Calculated properties

Ba₂BN₂Cl (R-3m, no. 166) by PET-OMAD-S (machine-learned potential) -> lowest optical phonon at the zone centre (negative if imaginary) 31.36 cm⁻¹